Calculated properties

- SrLi2Pd (Cmcm): MS-B86bl calculated band gap 0.00 eV
- zinc selenide (ZnSe) (P4_2/mnm): DFT-HSE06 calculated band gap 2.56 eV [experimental value: ZnSe (sphalerite, F-43m): band gap = 2.58 eV (at Γ)]